Computed values

## CaP2O4F4 (space group C2/c)
DFT (PBEsol) results
Ce³⁺ 5d relaxed excited-state energy: 4.15 eV